DFT results

SevenNet-0 (machine-learned potential) run on GeMoSi (#107), Sn atom occupying a Ge lattice site (Sn_Ge), sublattice concentration 1/9 finished: substitutional energy = 1.02 eV
DFT (PBEsol) run on L21 AlNbRu2, Pb atom occupying an Al lattice site (Pb_Al), sublattice concentration 1/8 finished: substitutional energy = 2.86 eV
rev-vdW-DF2 run on indium aluminum nitride In3AlN4 (#6), Ge atom occupying an Al lattice site (Ge_Al), sublattice concentration 1/4 (remark: doubtful: it includes the strain energy of another functional's geometry) finished: substitutional energy = 2.84 eV
PBE+D3 run on dolomite-type C2CdMgO6, Li atom occupying a Mg lattice site (Li_Mg), sublattice concentration 1/4 (remark: doubtful: it includes the strain energy of another functional's geometry) finished: substitutional energy = 2.96 eV
LAK run on Ru5Ir (R32), Pt substituting for Ir, 1 in 4 (remark: doubtful: it includes the strain energy of another functional's geometry) finished: substitutional energy = 0.31 eV
MACE-MPA-0 (machine-learned potential) run on MoS3TeTi (#156), Sb atom occupying a Ti lattice site (Sb_Ti), sublattice concentration 1/4 (remark: doubtful: it includes the strain energy of another functional's geometry) finished: substitutional energy = 3.12 eV
PET-OMAD-S (machine-learned potential) run on hafnium titanium nitride HfTi4N5 (#166), Na atom occupying a Hf lattice site (Na_Hf), sublattice concentration 1/4 finished: substitutional energy = 2.42 eV
DFT-LDA run on zirconium titanium oxide ZrTi3O8 (#21), In atom occupying a Ti lattice site (In_Ti) (site 1 of 2), sublattice concentration 1/9 (remark: doubtful: it includes the strain energy of another functional's geometry) finished: substitutional energy = 7.06 eV